{"compound": "NH3 adsorbed on a Rh(111) slab already carrying 2.5 Me-amd per nm²", "system": "1.57 nm² cell, Me-amd: N,N'-dimethylacetamidinate", "method": "rev-vdW-DF2", "remark": "this method missed its lab check on clean surfaces", "energy of adsorption (negative = exothermic) [eV]": -0.84}
{"compound": "Si etch reaction in which OH⁻(aq) accompanied by N(CH3)4⁺(aq) cleaves the Si-Si bond of the model cluster SiF3-SiH3", "system": "3 further explicit waters, etchant at 1 mol/L, its parts already together, associative path", "method": "PBE0-D3(BJ)/SMD//B3LYP-D4", "remark": "this method missed its lab check; no saddle was found, so a constrained structure stands in for it", "first transition-state free energy with respect to infinitely separated reactants (silicon–oxygen bond formation and hydrogen transfer, 25 °C) [kJ/mol]": 35.0}
{"compound": "amorphous In-Ga-Zn oxide (In:Ga:Zn = 3:2:1)", "system": "In atom (bonded to 6 O; to 5 O without the defect; 3.43 Å from the defect) at interstitial H (charge -1; as H on metal; nearest metals Zn at 1.6 Å, In at 1.9 Å, In at 2.8 Å, Ga at 3.1 Å and In at 3.4 Å)", "method": "DFT (r2SCAN)", "remark": "such values missed their lab check, which had only other elements; a learned potential made the glass; usually not the lowest form at this charge; includes a lasting rearrangement of the glass", "C_Q(¹¹⁵In) [MHz]": -154, "η (EFG)": 0.76}
{"compound": "cubic Sc2O3", "space_group": "Ia-3", "system": "Al on Sc's site next to N on O's site, in its lowest form at each charge", "method": "hybrid DFT (HSE06)", "remark": "its two charges lie on unlike sites or axes; not checked against measurements", "(2+/0) level relative to the valence band maximum [eV]": 2.12, "pressure derivative of the (+2/0) level position above the valence-band maximum [meV/GPa]": -17, "pressure coefficient of the energy separation from the (+2/0) level up to the CBM [meV/GPa]": 25}